Calculated properties

Q: What does r2SCAN ΔSCF on HSE06 geometries give for a Si atom (bonded to 3 C at 1.89 to 1.97 Å and 1 Si at 2.59 Å; 1.9 Å from the defect's centre; 1.9 Å into the 4H-SiC from the interface) at a C vacancy (charge -2; 3.7 Å into the 4H-SiC from the interface) in a stack of SiO2 on 4H-SiC(1-100) (remark: atoms' shifts narrowly missed their lab check; one small model of the interface; the frozen core made Si's shifts 12% too large in test molecules)?
A: The core-level Si 2p binding-energy shift (relative to the mean line inside the 4H-SiC without the defect) is -1.93 eV.